Task: estimate the r2SCAN meta-GGA result for zirconium substituting for hafnium (ZrHf) in rhombohedral Hf2WCr3 (R-3m) (with 25% zirconium).
Answer: average DOS within approximately ±0.4 eV of the Fermi level 0.616 states/eV per atom

Task: estimate the rVV10 result for antimony substituting for selenium (SbSe) (site 4 of 5) in trigonal HfPt3Se5Te3 (P3m1) (1 of 15 replaced).
Answer: average DOS within approximately ±0.4 eV of the Fermi level 0.348 states/eV per atom

Q: What does DFT-LDA give for BiIn2Sb3Te9 (P1)?
A: The average DOS within approximately ±0.4 eV of the Fermi level is 0.311 states/eV per atom.

Task: estimate the r²SCAN+rVV10 result for neutral antisite manganese on the tantalum sublattice (MnTa) in tetragonal TaMnPt2 (P4/mmm) (32-site supercell).
Answer: average DOS within approximately ±0.4 eV of the Fermi level 0.360 states/eV per atom, spin polarisation of the electronic states near the Fermi level -58.49 %, total spin magnetic moment of the cell 23.51 μB and maximum site-projected spin moment 4.161 μB

Q: What does DFT (PBEsol) give for rhombohedral BaScB2O6 (R-3)?
A: The average DOS within approximately ±0.4 eV of the Fermi level is 0.474 states/eV per atom.

Q: What does r2SCAN meta-GGA give for Al substituting for Zn in ScHf2Rh4Zn (R-3m) (1 in 4)?
A: The average DOS within approximately ±0.4 eV of the Fermi level is 0.552 states/eV per atom.

Q: What does HSE06 hybrid DFT give for orthorhombic InGaSbBi (I212121)?
A: The average DOS within approximately ±0.4 eV of the Fermi level is 0.039 states/eV per atom.

Q: What does r²SCAN+rVV10 give for TaNb14Rh (P4/mmm)?
A: The average DOS within approximately ±0.4 eV of the Fermi level is 1.100 states/eV per atom.

Task: estimate the HSE06 hybrid DFT result for trigonal Ni2AgAl3 (P3m1).
Answer: average DOS within approximately ±0.4 eV of the Fermi level 0.326 states/eV per atom

Q: What does DFT (PBEsol) give for a neutral Al vacancy in CrAl (P4/nmm) (32-atom cell)?
A: The average DOS within approximately ±0.4 eV of the Fermi level is 0.702 states/eV per atom.

Q: What does rVV10 give for yttrium substituting for hafnium (YHf) in monoclinic ordered Hf0.5Ti0.5Te2 (P2/m) (1 of 4 replaced)?
A: The average DOS within approximately ±0.4 eV of the Fermi level is 0.395 states/eV per atom.

Task: estimate the r²SCAN-L result for tantalum substituting for indium (TaIn) in damiaoite (PtIn2) (with 6.25% tantalum) (remark: doubtful: the k-mesh, or the interpolation on it, may be too coarse).
Answer: average DOS within approximately ±0.4 eV of the Fermi level 0.477 states/eV per atom

Q: What does r2SCAN meta-GGA give for neutral antisite tellurium on the indium sublattice (TeIn) (6-fold site) in monoclinic ordered InSbSe0.5Te2.5 (Cm) (30-site supercell)?
A: The average DOS within approximately ±0.4 eV of the Fermi level is 0.260 states/eV per atom.

Task: estimate the HSE06 hybrid DFT result for calcium substituting for magnesium (CaMg) in cubic MgRh2 (Fd-3m) (1 of 8 replaced).
Answer: average DOS within approximately ±0.4 eV of the Fermi level 0.555 states/eV per atom

Q: What does HSE06 hybrid DFT give for bismuth substituting for yttrium (BiY) (12-fold site) in hexagonal Y8Te (P-62m) (1 of 24 replaced)?
A: The average DOS within approximately ±0.4 eV of the Fermi level is 0.831 states/eV per atom.

Task: estimate the BLYP result for orthorhombic Mg6ZnGa (Amm2).
Answer: average DOS within approximately ±0.4 eV of the Fermi level 0.378 states/eV per atom